First-principles data

formula & symmetry & case & method & remark & result \\
\hline
HfSn₃S₃Se₅ & No. 156 & +0.5% axial strain in the [112̄0] direction & r2SCAN+D3(BJ) & - & a-axis lattice constant 3.751 Å; lattice parameter c 24.45 Å; D_calc 5.699 g/cm³; average distance from each atom to its closest neighbor 2.633 Å; minimum first-shell coordination distance d_min of Sn 2.596 Å; maximum first-shell bond length around tin 2.694 Å \\
SrBiBO₄ & No. 12 & - & HSE06 & - & calculated E_gap 4.28 eV \\
YAgO2 & P63/mmc & at 12 GPa & r2SCAN & - & static k value 9.1 \\
Sc2AsSe & P4/mmm & - & PBEsol & - & DOS near E_F (about ±0.2 eV) 0.389 states/eV per atom; mean magnitude of the group velocity on the Fermi surface 6.287 10⁵ m/s; Hill-averaged shear modulus G_H 58.78 GPa; VRH Young's modulus 145.7 GPa; elastic stiffness coefficient c11 165.4 GPa; elastic stiffness coefficient c12 85.53 GPa \\
LaYO3 & P63/mmc & - & r2SCAN & - & ΔE_f -3.75 eV per atom \\
TiVMoPt & No. 216 & - & r2SCAN & - & e-ph coupling constant 0.587; electronic mean free path at T = 300 K 2.244 nm \\
calcite-type MgCO₃ & - & ε_biax = +1.5% in the (0001) plane, all other strains zero & HSE06@PBE & - & calculated direct gap E_g,dir 7.655 eV \\
Sc₂B₃N₅ & No. 119 & external pressure of 2 GPa & r2SCAN & - & frequency of the lowest Γ-point optical mode (negative values denote imaginary frequencies) -162.1 cm^-1 \\
VRu & No. 65 & - & HISS & - & DOS near E_F (about ±0.2 eV) 0.699 states/eV per atom; mean magnitude of the group velocity on the Fermi surface 3.778 10⁵ m/s \\
VNi₂Ag & No. 123 & - & LDA & doubtful: it includes the strain energy of another functional's geometry & ΔE_f 0.01 eV per atom \\
SrNbNO₂ & No. 108 & - & PBEsol & without LO-TO splitting & highest-frequency Γ mode without LO–TO splitting 903 cm^-1 \\
WSe₃ & No. 221 & - & SOGGA11 & without LO-TO splitting & highest-frequency Γ mode without LO–TO splitting 219 cm^-1 \\